Simulation summary

crystal, system, theory, remark, computed widest gap near the Fermi level [eV], computed gap between filled and empty levels [eV], net spin moment of the cell [μB], largest spin moment on one atom [μB]
PbFI, "gold substitutional on lead (AuPb) in a sheet, biaxial ε∥ = +1.5%, doping level 1 in 8", HSE, "doubtful: the moment doesn't fit the electron count, so bands are partly filled on this k-mesh", 1.415, 0.000, 0.500, 0.142